{"formula": "PbZn2O4", "sg": "P4122", "xc": "r2SCAN+rVV10", "E_form [eV atom⁻¹]": -1.38}
{"formula": "Bi2ScO4I", "sg": "P4/mmm", "xc": "r2SCAN+rVV10", "ρ [g cm⁻³]": 7.88, "energy relative to competing phases [meV per atom]": 46, "cohesive energy Ec [eV atom⁻¹]": 4.81}